First-principles data

Formula	Symmetry	Method	Result	measured
HfS2	No. 137	DFT (LDA)	lattice constant a 4.299 Å; lattice constant c 6.252 Å; density 6.971 g/cm³; mean distance to the nearest neighbour 2.496 Å; shortest distance from Hf to another atom 2.496 Å	HfS2 (P-3m1): density = 6.03 g/cm³
TiVO4	No. 30	DFT-PBEsol	lattice constant a 4.856 Å; lattice constant b 4.478 Å; lattice constant c 5.438 Å; density 4.572 g/cm³; mean distance to the nearest neighbour 1.859 Å; shortest distance from V to its first shell of neighbours 1.851 Å	-
B2 NiAl	Pm-3m	DFT-PBEsol	lattice constant a 2.863 Å; density 6.061 g/cm³; mean distance to the nearest neighbour 2.480 Å	a = 2.882 Å (B2), density = 5.98 g/cm³ (B2)
TiW4	C2/m	DFT-PBEsol	lattice constant a 12.92 Å; lattice constant b 4.443 Å; lattice constant c 2.746 Å; density 16.67 g/cm³; mean distance to the nearest neighbour 2.706 Å; β of the conventional cell 98.20 °	-